- ErPdGa2 (Cmcm), (010) surface: DFT-r2SCAN (remark: on (010), nearest to Er and Ga) energy of CH4's fragments side by side in r2SCAN 0.53 eV
- ZrCuSiAs-type LaZnAsO (P4/nmm), (102) surface: DFT-r2SCAN (remark: on (102), nearest to La and O) energy of CH4's fragments side by side in r2SCAN 1.05 eV
- SmNiGe (#62), (101)-oriented surface: DFT-r2SCAN (remark: on (101), C next to Sm, H to Ni and Sm) energy of CH4's fragments side by side in r2SCAN 0.09 eV
- TaGa2Al (#139), (112)-oriented surface: DFT-r2SCAN (remark: on (112), next to Al and Ta) energy of CH4's fragments side by side in r2SCAN -0.25 eV
- TiTa6V12WS38 (P-3), (0001) surface: DFT-r2SCAN (remark: on the Ti side of (0001), next to Ti) energy of CH4's fragments side by side in r2SCAN 0.60 eV
- SmIrIn (#62), (210)-oriented surface: DFT-r2SCAN (remark: on (210), next to Ir and Sm) energy of CH4's fragments side by side in r2SCAN -0.06 eV
- Zn2Ti3O8 (P4332), (100) surface: DFT-r2SCAN (remark: on (100), C next to Zn, H to O) energy of CH4's fragments side by side in r2SCAN -0.01 eV